Computed values

## amorphous form of InGaZnO4, O atom (bonded to 2 Ga and 1 Zn; 2.68 Å from the defect) at interstitial H (charge -1; as H on metal; nearest metals Ga at 1.9 Å, In at 1.9 Å, Ga at 3.2 Å, Ga at 3.2 Å and Ga at 3.4 Å)
LAK on r2SCAN geometries results
remark: such values missed their lab check; a learned potential made the glass; usually not the lowest form at this charge; includes a lasting rearrangement of the glass
¹⁷O QCC (C_Q): 3.87 MHz